{"formula": "HfPdAl", "sg": "Amm2", "case": "(113) surface", "xc": "r2SCAN meta-GGA", "E_surf [J/m²]": 1.9}
{"formula": "InNi2SbO6", "sg": "R3", "xc": "r2SCAN meta-GGA", "net spin moment [μB per atom]": 0.0}